1. rhombohedral Mn₃FeSi₄ (011̄2) (R3, no. 146): r²SCAN surface formation energy 1.9 J/m²
2. monoclinic TlBi (011) (P2₁/m, no. 11): r²SCAN (remark: perhaps lowered by a distortion) surface formation energy 0.2 J/m²
3. 6H-gallium monoarsenide (112̄1): r2SCAN+rVV10 surface formation energy 0.9 J/m² [lab value: GaAs (F-43m): surface energy = 0.76 J/m² (single crystal, (110) face, double cantilever beam)]
4. hP6-tungsten diboride (202̄1): r²SCAN surface formation energy 3.4 J/m²
5. orthorhombic YRuBeB (100) (Pna2₁, no. 33): r²SCAN surface formation energy 2.2 J/m²
6. pyrochlore lanthanum dititanate (210) (Fd3̄m, no. 227): r²SCAN (remark: perhaps lowered by a distortion) surface formation energy 1.4 J/m²
7. tetragonal ScTi₁₃N₁₆ (110) (P4/mmm, no. 123): r²SCAN surface formation energy 1.4 J/m²
8. tetragonal TiTaRe₂ (211) (P4/mmm, no. 123): r²SCAN surface formation energy 3.5 J/m²
9. Fe4Pd3Au (I4/mmm), (112) surface: r²SCAN surface formation energy 1.9 J/m²
10. hexagonal NaGeN (202̄1) (P6₃mc, no. 186): r²SCAN (remark: may be polar) surface formation energy 1.0 J/m²
11. tetragonal BaRu₂Sb₂ (001) (I4/mmm, no. 139): r²SCAN surface formation energy 0.6 J/m²
12. trigonal ScZrTa₂N₄ (101̄1) (P3̄m1, no. 164): r²SCAN surface formation energy 2.3 J/m²